Computed values

WC gives AlZnCuSc [F-43m, No. 216] a near-Fermi-level density of states (DOS, window half-width ≈ 0.2 eV) of 0.290 states/eV per atom and an average band velocity magnitude at EF of 8.044 10⁵ m/s.
DFT-LDA predicts that GaCdMn2 [P4/mmm, No. 123] has a near-Fermi-level density of states (DOS, window half-width ≈ 0.2 eV) of 0.552 states/eV per atom, an average band velocity magnitude at EF of 3.481 10⁵ m/s, a spin polarization near the Fermi level of -35.96 %, a max. atomic spin moment ms of 2.522 Bohr magnetons, a spin-orbit-induced magnetic anisotropy energy (positive for an easy axis) of 0.238 meV/atom and an E_MCA/V (easy axis positive) of 2.771 MJ/m³.
TASK gives PdRhAs [P4/nmm, No. 129] (uniaxial strain ε = +0.8% along [100]) a near-Fermi-level density of states (DOS, window half-width ≈ 0.2 eV) of 0.138 states/eV per atom.
SCAN gives SrBi2NbO6 [R3] a near-Fermi-level density of states (DOS, window half-width ≈ 0.2 eV) of 0.257 states/eV per atom.
DFT (PBEsol) predicts that W3As4 [I4/mmm, No. 139] (at the lattice parameters of W3Si4) has a near-Fermi-level density of states (DOS, window half-width ≈ 0.2 eV) of 0.476 states/eV per atom.
r2SCAN meta-GGA gives InGa2BSb4 [R3m] a near-Fermi-level density of states (DOS, window half-width ≈ 0.2 eV) of 0.059 states/eV per atom.
DFT-LDA predicts that Cu7In [Fm-3m] has a near-Fermi-level density of states (DOS, window half-width ≈ 0.2 eV) of 0.240 states/eV per atom.
vdW-DF predicts that WSnS2Se2 [P-3m1] has a near-Fermi-level density of states (DOS, window half-width ≈ 0.2 eV) of 0.290 states/eV per atom.
LAK gives Ni5InSn2 [R3m] (at 2 GPa) a near-Fermi-level density of states (DOS, window half-width ≈ 0.2 eV) of 0.577 states/eV per atom.
HSEsol predicts that Al5AgCu4 [P4/mmm, No. 123] (uniaxial strain ε = -1.2% along [110]) has a near-Fermi-level density of states (DOS, window half-width ≈ 0.2 eV) of 0.247 states/eV per atom, an energy relative to the unstrained structure of 0.924 meV/atom and a uniaxial stress (tension positive) of -1.591 GPa.
SCAN gives Ru2MoZr3Si3 [Amm2, No. 38] (uniaxial strain ε = -1% along [001]) (remark: doubtful: the average over energy may be far from the value at the Fermi level itself, and can even change the other way) a near-Fermi-level density of states (DOS, window half-width ≈ 0.2 eV) of 0.325 states/eV per atom.
r2SCAN meta-GGA gives Zr2Ti2CN3 [R-3m, No. 166] (at the lattice parameters of Hf2Zr2CN3) a near-Fermi-level density of states (DOS, window half-width ≈ 0.2 eV) of 0.376 states/eV per atom.
DFT-LDA predicts that GaTa2Se2 [R-3m, No. 166] ((0001)-plane biaxial strain: +1.5%) has a near-Fermi-level density of states (DOS, window half-width ≈ 0.2 eV) of 0.455 states/eV per atom.
DFT (PBEsol) predicts that La5As4Bi [I4/mmm] (-2% uniaxial strain along [110]) has a near-Fermi-level density of states (DOS, window half-width ≈ 0.2 eV) of 0.111 states/eV per atom, an energy relative to the unstrained structure of 6.417 meV/atom and a uniaxial stress (tension positive) of -3.512 GPa.
optB88-vdW gives TaTiCo3Cu [R3m] a near-Fermi-level density of states (DOS, window half-width ≈ 0.2 eV) of 1.244 states/eV per atom.
r2SCAN meta-GGA gives Ir6MoNb [P-6m2, No. 187] (uniaxial strain ε = +1.6% along [1-100]) (remark: doubtful: the average over energy may be far from the value at the Fermi level itself, and can even change the other way) a near-Fermi-level density of states (DOS, window half-width ≈ 0.2 eV) of 0.470 states/eV per atom.
TASK gives CuPdPtMo [F-43m, No. 216] (at the lattice parameters of CoPtPdCu) a near-Fermi-level density of states (DOS, window half-width ≈ 0.2 eV) of 0.916 states/eV per atom and an average band velocity magnitude at EF of 2.783 10⁵ m/s.
rev-vdW-DF2 gives Pd2Se3 [R-3m] a near-Fermi-level density of states (DOS, window half-width ≈ 0.2 eV) of 0.352 states/eV per atom.
EV93 predicts that Co3Mo3Nb [P-6m2, No. 187] (uniaxial strain ε = -2.25% along [11-20]) has a near-Fermi-level density of states (DOS, window half-width ≈ 0.2 eV) of 0.985 states/eV per atom.
DFT (PBEsol) predicts that UNa2Br6 [Fm-3m, No. 225] (remark: doubtful) has a near-Fermi-level density of states (DOS, window half-width ≈ 0.2 eV) of 1.102 states/eV per atom and a spin polarization near the Fermi level of 100 %.
PBEsol+SOC predicts that InFeHf2 [P4/mmm, No. 123] has a near-Fermi-level density of states (DOS, window half-width ≈ 0.2 eV) of 0.942 states/eV per atom and a max. atomic spin moment ms of 0.001 Bohr magnetons.
vdW-DF2 gives CuAgSe6 [C2/m, No. 12] ((100)-plane biaxial strain: -2%) a near-Fermi-level density of states (DOS, window half-width ≈ 0.2 eV) of 0.368 states/eV per atom.
vdW-DF-cx predicts that niobium disulphide [R3m, No. 160] has a near-Fermi-level density of states (DOS, window half-width ≈ 0.2 eV) of 0.668 states/eV per atom.
DFT-LDA predicts that BiAlS [Cmc21, No. 36] ((001)-plane biaxial strain: -3%, cell clamped out of plane) has a near-Fermi-level density of states (DOS, window half-width ≈ 0.2 eV) of 0.127 states/eV per atom.